ordered YSb₀.₂As₀.₈ [I4/m] by r2SCAN+rVV10 -> energy of formation -1.72 eV/atom
C4N5S3Cl3 [P21/m] by hybrid DFT (HSE06) -> theoretical band gap 2.28 eV